Calculated properties

P on Si's site with added H near the interface of SiO2 on Si(001) (model 3), 3.4 Å into the Si from interface 1 by TASK (remark: one site in one model; shallow levels aren't counted) => stable defect charge state q from VBM to CBM of Si 0.00 e